DFT results

ScZr2Al in P4/mmm | SG4 | average DOS within approximately ±0.4 eV of the Fermi level: 0.949 states/eV per atom
L12-ordered Pt<sub>3</sub>Cr, Ru dopant on a Cr site, substitution level 1/8 | HSE06 | average DOS within approximately ±0.4 eV of the Fermi level: 0.660 states/eV per atom | spin polarisation of the electronic states near the Fermi level: 27.38 % | largest local magnetic moment (spin contribution): 3.637 μ_B